Calculated properties

SrCuP (P6$_{3}$/mmc), cadmium replacing copper (CdCu), 12.5% Cd doping by PBE (remark: doubtful) => density of states within about 0.4 eV of the Fermi level 0.223 states/eV per atom
TiSnS$_{3}$Te (P3m1), neutral interstitial tellurium (Te$_{i}$), 24-atom supercell, elemental reference states by PET-OMat-S (machine-learned potential) (remark: doubtful: it includes the strain energy of another functional's geometry) => formation energy 2.81 eV
Li$_{4}$AgF$_{5}$ (C2/m), neutral interstitial lithium (Li$_{i}$), 30-atom supercell, elemental reference states by PBEsol => formation energy 0.14 eV
Y$_{3}$Sc$_{3}$FeSbP (Pm) by PET-OMat-S (machine-learned potential) => shear modulus (Hill average) 36.21 GPa, Young's modulus (Hill average) 91.68 GPa, highest zone-centre vibration of the computed cell 239.2 cm⁻¹, energy of mixing from Y3Sc3FeSb2 and Y3Sc3FeP2 in the Amm2 structure 8.011 meV/atom, Poisson's ratio (Hill average) 0.266, longitudinal speed of sound in a polycrystal 4.795 km/s
Cs$_{3}$KAg$_{2}$SbBi (Pm) by PBE => volume 42.8 Å³ per atom
CoNiTi$_{2}$O$_{6}$ (R3) by r²SCAN+rVV10 (remark: not the ground state) => magnetic moment 0.50 μB per atom
SiGe$_{7}$ (P3m1), neutral silicon-on-germanium antisite (SiGe) (site 7 of 7), 32-atom supercell, Ge-rich conditions by PBEsol => formation energy -0.16 eV
Li4H3ZnN3 (Imm2), C substituting for N (site 1 of 2), 8.33% C by PBE => lattice constant a 3.641 Å, lattice constant b 10.56 Å, lattice constant c 4.782 Å, mean distance from the doped site to its nearest neighbour 1.111 Å, change in volume per atom 1.138 %
TaVN2 (Imm2), (100) surface, 8.6 Å film by PBE => work function 4.27 eV
Ta$_{2}$WPtSiGe$_{3}$ (Pm) by PBE => formation energy -0.01 eV per atom
LaPd$_{2}$Sb$_{2}$ (P4/nmm), neutral antimony-on-palladium antisite (SbPd) (4-fold site), 30-atom supercell, elemental reference states by r²SCAN (remark: doubtful: it includes the strain energy of another functional's geometry) => formation energy 2.79 eV
Fe$_{3}$Co (Cmmm) by LDA => density of states within about 0.2 eV of the Fermi level 0.937 states/eV per atom, mean Fermi velocity 3.048 10⁵ m/s, spin polarisation near the Fermi level -9.93 %, largest spin moment on one atom 2.416 μB
Ga$_{4}$AlP$_{5}$ (R3m), (11$\bar{2}$0) slab, t$_{film}$ = 5.7 Å by PET-OMat-S (machine-learned potential) => surface energy 0.82 J/m²
Ru4GeSi3 (R3) by vdW-DF-cx (remark: doubtful: it includes the strain energy of another functional's geometry) => formation energy -0.53 eV per atom
hexagonal ZnTe (P6$_{3}$mc), (11$\bar{2}$0) slab, t$_{film}$ = 8.5 Å by PBEsol => mean distance to the nearest neighbour 2.582 Å, distance between the film's outermost nuclei 6.827 Å, shortest distance between two atoms 2.563 Å
TaNbMo$_{3}$ (R3m), (11$\bar{2}$0) slab, t$_{film}$ = 4.5 Å by revPBE (remark: doubtful: it includes the strain energy of another functional's geometry) => surface energy 2.69 J/m²